{"formula": "InGaZnO4 (amorphous)", "case": "In atom (with a share of the trapped electrons; neighbours O at 2.15, 2.25, 2.29 and 2.31 Å; nearest metal Zn at 2.88 Å; 2.98 Å from the defect) at interstitial H (charge -1; as a hydroxyl; nearest metals Zn at 2.3 Å, Ga at 2.3 Å, Ga at 2.5 Å, Ga at 2.6 Å and Zn at 2.9 Å)", "xc": "r2SCAN ΔSCF", "remark": "not checked against measurements; a learned potential made the glass; it may ionize in a larger cell; metals trap two of the electrons, and in HSE06 such forms are almost never as stable as charge +1; without the cell's charged background, about 0.2 eV higher per unit of positive charge", "core-level In 3d binding-energy shift (relative to its element's mean in the defect-free film) [eV]": -0.91}
{"formula": "elementary step TaCl5(ads) + H(ads) → TaCl4(ads) + HCl(ads) on the Si-terminated (10-12) surface of TaSi2", "xc": "RPBE//rev-vdW-DF2", "activation barrier from the separately adsorbed reactants [eV]": 1.66}
{"formula": "gas-phase dissociative ionization e⁻ + SiCl(NMe2)3 → Si(NMe2)3 + Cl⁺ + 2 e⁻", "xc": "B2GP-PLYP-D3(BJ)//ωB97X-D3(BJ)", "remark": "not checked against measurements", "thermochemical threshold energy at 0 K [eV]": 17.95}
{"formula": "CH3N(a) → CH3(a) + N(a) on the Mo(321) facet", "xc": "RPBE//rev-vdW-DF2", "remark": "not checked against measurements", "reaction energy (each species adsorbed separately) [eV]": -0.67}
{"formula": "zinc-blende Si0.5Ge0.5", "case": "Cr at the Si position, chemically ordered alloy, most stable configuration at every charge state", "xc": "DFT-r2SCAN", "remark": "not checked against measurements", "relaxation volume (charge 0) [Å³]": 3.9, "slope of the formation energy with tensile biaxial strain in the (001) plane (charge 0) [meV/%]": -27, "slope of the formation energy with tensile strain under uniaxial stress along [110] (charge 0) [meV/%]": -13}
{"formula": "gas-phase reaction GaH2F → GaH2 + F", "xc": "PBE0-D3(BJ)", "Ga-F distance to the leaving ligand in the reactant [Å]": 1.752, "total Wiberg-Mayer bond order to the leaving ligand": 0.70, "relaxed force constant of the bond that breaks [N/m]": 393, "Bader charge on the leaving ligand in the reactant [e]": -0.74, "electronic dissociation energy to unrelaxed fragments [kJ/mol]": 554}
{"formula": "monoclinic (P21/c) Hf0.5Zr0.5O2 with Ti on 6.25% of the cation sites", "case": "clamped to the polar phase's (001) plane at 0% biaxial strain, in its own lowest orientation, one quasi-random Hf15Zr15Ti2O64 cell", "xc": "r2SCAN+rVV10", "monoclinic angle [degrees]": 98.6, "volume per cation site [Å³]": 34.09, "mean in-plane stress (positive if tensile) [GPa]": -0.3}
{"formula": "OH⁻-induced splitting of the Si–N bond of the water-solvated silicon nitride cluster SiF3-N(SiH3)2", "case": "associative attack at 1 molar etchant, with 3 more water molecules included explicitly", "xc": "ωB97M-V/C-PCM//B3LYP-D4", "remark": "this method missed its lab check", "Gibbs energy of the reactant complex relative to the separated reactants (25 °C) [kJ/mol]": 42.4, "Gibbs energy of the first intermediate relative to the separated reactants (adduct, 25 °C) [kJ/mol]": -83.5, "Gibbs energy of the second transition state relative to the separated reactants (Si-O forms, 25 °C) [kJ/mol]": -47.3, "Gibbs energy of the second intermediate relative to the separated reactants (adduct, 25 °C) [kJ/mol]": -51.7, "Gibbs energy of the third transition state relative to the separated reactants (Si-N breaks and 2 H transfers, 25 °C) [kJ/mol]": 1.4, "Gibbs energy of the product complex relative to the separated reactants (25 °C) [kJ/mol]": -101.3}
{"formula": "Cl-for-Si substitution at the (112)[1-10] symmetric tilt grain boundary in MoSi2 with the C11b structure", "case": "solute at its minimum-energy site, area per solute 0.82 nm²", "xc": "DFT-r2SCAN", "shortest Cl-Si distance from the solute [Å]": 2.17, "shortest Cl-Mo distance from the solute [Å]": 2.49, "Bader charge of the Cl solute [e]": -0.90, "Voronoi volume of the Cl solute [Å³]": 15.4}
{"formula": "Mg-substituted wurtzite ZnO (33.3% cation-site substitution)", "case": "(0001) film, -2% epitaxial strain, one Zn32Mg16O48 SQS supercell", "xc": "DFT-r2SCAN", "remark": "the same calculation in HSE06 missed its lab check", "computed band gap (counting any defect levels) [eV]": 2.0}
{"formula": "step in which adsorbed Ru(CH2CHCHCH2) and adsorbed O react to give adsorbed Ru(CH2CHCHCH) and adsorbed OH on Ru(10-11)", "xc": "RPBE//rev-vdW-DF2", "remark": "this method puts whole depositions too far uphill", "reaction energy (each species adsorbed separately) [eV]": 0.34}
{"formula": "K6ZnBi5", "sg": "Pmmn", "case": "r2SCAN structure, axes a < c < b", "xc": "HSE06 + Boltzmann transport with a constant mean free path", "remark": "the same calculation in r2SCAN missed its lab check; without dispersion, so weakly bound layers or chains may lie too far apart; its Fermi surface is small, so slight doping could change this greatly; the mean Hall coefficient's sign depends on the scattering that is assumed; so anisotropic that a polycrystal's value can lie far from the mean; numerically unsure, as it hardly conducts in one direction", "apparent carrier density from the size of the mean Hall coefficient at 295 K [×10²² cm⁻³]": 0.139}
{"formula": "Gd,Ce-codoped polar orthorhombic (Pca2_1) ZrO2 with Gd on 6.25% and Ce on 3.12% of the cation sites and compensating vacancies on 1.56% of the O sites", "case": "stress-free, single Zr29Gd2CeO63 special quasirandom structure, collective polarization reversal through the nonpolar tetragonal intermediate", "xc": "DFT-r2SCAN", "remark": "not checked against measurements", "switching barrier [meV per formula unit]": 31.6, "energy of the reversed state relative to the start, with the dopants left in place [meV per formula unit]": 25.4, "spontaneous polarization (half the charge switched along c) [μC/cm²]": 42.8}
{"formula": "gas-phase reaction HfCl3(OPh) → HfCl3 + OPh", "xc": "PBE0-D3(BJ)", "remark": "not checked against measurements", "bond dissociation enthalpy at 298 K [kJ/mol]": 425.7, "reaction entropy at 298 K and 1 bar [J/(mol K)]": 161}
{"formula": "the gas-phase dissociative ionization e⁻ + W(tBu)Cl5 → W(tBu)Cl4⁺ + Cl + 2 e⁻", "xc": "B2GP-PLYP-D3(BJ)//ωB97X-D3(BJ)", "remark": "not checked against measurements; a ground state's spin is unsure", "thermochemical threshold energy at 0 K [eV]": 9.81}
{"formula": "fluorite-type In2Au", "xc": "DFT-PBEsol", "lattice constant a [Å]": 6.5393, "measured": "a = 6.515 Å (fluorite type)"}
{"formula": "carborundum", "sg": "P6_3mc, #186", "case": "4H phase, stretched in the [10-11] direction, transverse and shear stresses relaxed", "xc": "RPBE", "true tensile stress (at 1% tensile strain) [GPa]": 4.19, "true tensile stress (at 2.5% tensile strain) [GPa]": 10.2, "true tensile stress (at 5% tensile strain) [GPa]": 19.5, "true tensile stress (at 7.5% tensile strain) [GPa]": 27.7, "true tensile stress (at 10% tensile strain) [GPa]": 34.7, "true tensile stress (at 12.5% tensile strain) [GPa]": 40.4}
{"formula": "the aqueous cleavage of the Si-N bond of Si(NH2)3-NHSi(OH)3 (a cluster model of silicon nitride) by water", "case": "3 further explicit waters, in pure water, associative path", "xc": "PBE0-D3(BJ)/SMD//B3LYP-D4", "remark": "this method missed its lab check; probably overstates the barrier, as another protonated group would leave first; ωB97M-V's Si-N barriers are far below those from measured etch rates", "Gibbs energy barrier at 25 °C (largest rise from the reactants or any minimum reached first, even off the path) [kJ/mol]": 51.8, "log10 of the Eyring rate per bond in s⁻¹ (25 °C, in pure water)": 3.7}
{"formula": "a free-standing (001) film of 6 cation layers cut from polar orthorhombic (Pca21) Hf0.5Zr0.5O2", "case": "polar axis c, Hf and Zr in alternate planes, at -3% biaxial strain, bare, faces named by its polarization as cut", "xc": "r2SCAN+rVV10", "remark": "not checked against measurements", "in-plane stress along the cell's 4.89 Å edge (of the equally strained bulk crystal, positive if tensile) [GPa]": -15.29, "in-plane stress perpendicular to the cell's 4.89 Å edge (of the equally strained bulk crystal, positive if tensile) [GPa]": -16.80, "in-plane shear stress magnitude along the cell's 4.89 Å edge (of the equally strained bulk crystal) [GPa]": 0.21}
{"formula": "MoCl5 on a-SiO2 with 2.1 OSiMe3 and 2.1 OH per nm²", "case": "coverage 0.69 × 10¹⁴ cm⁻², molecular state", "xc": "ωB97M-V//r2SCAN+rVV10", "remark": "not checked against measurements; distant slab atoms move, so it may depend on the cell's size; one small patch, and a learned potential made the glass; the surface is metastable, as it has a lower form", "adsorption energy (negative if bound) [eV]": -0.98}
{"formula": "Cl on O's site in a stack of amorphous HfO2 between TiN(001) electrodes with 5.2 more O per nm²", "case": "2.3 Å from the terminating plane of the electrode at interface 1, local bonding 1 Hf + 1 Ti, density per area 8.6×10¹³ cm⁻²", "xc": "DFT-r2SCAN", "remark": "one site in one model", "number of Bader electrons that the electrode gains from the defect": 0.36, "length of the Cl atom's shortest bond, to Ti [Å]": 2.42, "Bader charge of the Cl atom [e]": -0.70}
{"formula": "Y-substituted wurtzite Al0.75Sc0.25N (8.33% cation-site substitution)", "case": "(0001) thin film under 0% biaxial strain, one quasirandom Al32Sc12Y4N48 supercell, monodomain state", "xc": "r2SCAN+rVV10", "remark": "this method missed its lab check", "piezoelectric constant d33,f of a clamped film (along its normal) [pm/V]": 10.60}
{"formula": "aqueous [Sn(OH)(H2O)3]⁺ ion", "case": "distorted seesaw, singlet", "xc": "B3LYP-D4/C-PCM with no outer waters", "highest harmonic wavenumber [cm-1]": 3821}
{"formula": "aminated monoclinic HfO2(001), with 3.8 bridging NH2 and 3.8 bridging OH per nm²", "case": "C atom (in C3H9Si; bonded to 3 H and Si; one of 3 alike) of the adsorbed product of the step N-H* + SiMe3(NMe2) → N-SiMe3* + HNMe2, coverage 0.95 per nm²", "xc": "r2SCAN on r2SCAN+rVV10 geometries", "remark": "the surface is metastable, as it has a lower form; the product may have lower forms", "Bader charge of C (ground state) [e]": -0.75, "Bader charge of C (with the core hole, counting its charge) [e]": -1.41, "adsorbate's gain of Bader electrons with the core hole (which overstates the charge transfer)": 0.09, "range of the initial-state C 1s shifts over the like atoms (highest less lowest) [eV]": 0.08}
{"formula": "one HF molecule on freestanding O-doped porous graphene (pore of one missing six-atom ring, 6 substitutional O atoms at the rim)", "xc": "r2SCAN+rVV10", "zero-point correction to the energy relative to the free gas (at the transition state for passing through) [eV]": 0.068}
{"formula": "fluorine substituting for oxygen in amorphous indium gallium oxide with In:Ga = 1:2", "case": "charge state +1, fluoride ion, bond lengths F–Ga 2.03 Å, F–In 2.16 and 2.43 Å", "xc": "DFT-r2SCAN", "remark": "a learned potential made the glass", "highest harmonic wavenumber of the defect's atoms, with the host held [cm-1]": 408, "Bader charge of that F [e]": -0.80}
{"formula": "polar orthorhombic (Pca21) Hf0.5Zr0.5O2", "case": "(111) film at 0% biaxial strain, one quasi-random Hf16Zr16O64 cell, uniform polarization reversal with the polar and spacer layers swapping roles", "xc": "DFT-r2SCAN", "remark": "not checked against measurements", "spontaneous polarization (half the charge switched along c) [μC/cm²]": 51.9}
{"formula": "P42/nmc tetragonal Hf0.5Zr0.5O2, Sr on 3.12% of cation sites, compensating O vacancies on 1.56% of O sites", "case": "in-plane lattice fixed to the polar phase's (111) plane at +3% biaxial strain, most stable orientation of this phase, one Zr16Hf15SrO63 special quasirandom structure", "xc": "DFT (LDA)", "remark": "not checked against measurements; the tetragonal cell is distorted, and is tetragonal only on average", "mean optical permittivity": 5.21}
{"formula": "layered hexagonal (held flat) Al0.75Sc0.25N with Y on 8.33% of the cation sites", "case": "stress-free, one quasi-random Al32Sc12Y4N48 cell", "xc": "r2SCAN+rVV10", "volume per cation site [Å³]": 22.43, "c/a ratio": 1.258}
{"formula": "coincidence interface of Ru(0001) with two sheets of graphene", "case": "surface cell ratio 13:16, relative rotation 13.9°, residual graphene strain -1% / -1%", "xc": "r2SCAN+rVV10", "remark": "an idealized interface; a lower structure may exist", "shortest Ru-C distance across the interface [Å]": 2.22}
{"formula": "the gas-phase dissociation InMeCl⁻ → InMe⁻ + Cl", "xc": "ωB97M-V//ωB97X-D3(BJ)", "remark": "not checked against measurements", "dissociation energy at 0 K [eV]": 4.78}
{"formula": "Ti–Pd pair (neutral atoms, isolated)", "case": "pair energy minus the sum of the isolated-atom energies, lowest state found", "xc": "scalar-relativistic r2SCAN", "remark": "not checked against measurements", "interaction energy (0.6 Å apart) [eV]": 972.5, "interaction energy (0.7 Å apart) [eV]": 542.4, "interaction energy (0.8 Å apart) [eV]": 309.6}